Calculated properties

Compound, Case, Method, Remark, Result
the aqueous cleavage of the Si-O bond of Si(CH3)3-OH (a cluster model of a low-k organosilicate) by water (helped by H3PO4), "3 further explicit waters, etchant at 1 mol/L, an alternative to the lowest path found, direct path with no adduct", r2SCAN-D4/SMD//B3LYP-D4, this method missed its lab check, Gibbs energy barrier at 25 °C (largest rise from the reactants or any minimum reached first) 84.6 kJ/mol
the aqueous oxidation of the Si-Si bond of SiF3-SiH3 (a cluster model of silicon) by H2O2 with NH3, "3 further explicit waters, etchant at 1 mol/L, its parts already together, multistep oxidation", DLPNO-CCSD(T)/CBS//B3LYP-D4 plus ωB97M-V/SMD solvation, "this method missed its lab check; a deeper minimum may come first, from which it would be higher", "Gibbs energy barrier at 25 °C (largest rise from the reactants or any minimum reached first) 40.9 kJ/mol; log10 of the Eyring rate per bond in s⁻¹ (25 °C, 1 mol/L of preassociated etchant) 5.6"
hydrolytic cleavage in water of the silicon–fluorine bond on a halogen-etched silicon surface modeled as a Si(SiH3)3–F cluster, "6 additional explicit water molecules, pure water, associative pathway, not the lowest one found", ωB97M-V/SMD//B3LYP-D4, "this method missed its lab check; rough, as a constrained structure stands in for a saddle", Gibbs energy barrier at 25 °C (largest rise from the reactants or any minimum reached first) 62.3 kJ/mol
"H3O⁺-promoted hydrolysis in water of the Ge-O bond in GeF3-OSi(OH)3, a cluster model of germanium silicate", "3 additional explicit water molecules, 1 M etchant, associative mechanism", LC-ωPBE-D3(BJ)/SMD//B3LYP-D4, this method missed its lab check, "Gibbs energy barrier at 25 °C (largest rise from the reactants or any minimum reached first) 38.0 kJ/mol; log10 of the Eyring rate per bond in s⁻¹ (25 °C, 1 mol/L of etchant) 6.1"